α-cristobalite SiO2(101) with a single-silanol density of 4.9 nm⁻², band of the O-H stretch of hydrogen-bonded OH bonded to Si (one mode per cell) at the reacting site after the step O-Ru(C5H5)* + H2O + H2O → O-Ru(OH)* + CpH + H2O (earlier: RuCp2 binds at O-H and loses Cp as CpH), lateral cell size 1.6 nm² by PBEsol (remark: not checked against measurements; the product may have lower forms) => IR band intensity per simulation cell (electric field along the surface normal) 180 km/mol